Formula & Space group & Case & Theory & Result \\
\hline
Ba2NbO6Tl(01-12) surface & R-3 & - & DFT (r2SCAN) & surface energy per unit area 1.02 J/m2 \\
Co2LaP4(100) surface & I4/mmm & without spin polarization & DFT (PBEsol) & surface energy per unit area 1.22 J/m2 \\
GeScTa & P4/nmm & - & DFT (r2SCAN) & bulk modulus 127 GPa \\
NdPtSb & P63mc & - & DFT (r2SCAN) & average volume per atom 24.4 Å3/atom \\
Ag2HfO6Te & P-31c & - & DFT (r2SCAN) & E_form -1.55 eV per atom \\
Ta9C2N7 & R-3m & (01-18) surface & DFT (r2SCAN) & workfunction 4.12 eV \\
BiMg2PtRh2 & P4/nmm & - & DFT (r2SCAN) & average volume per atom 18.7 Å3/atom \\
Al2Ir2PtSbTa2V & I-4m2 & - & DFT (r2SCAN) & crystal density 11.79 g cm⁻³; cohesion energy 6.23 eV per atom \\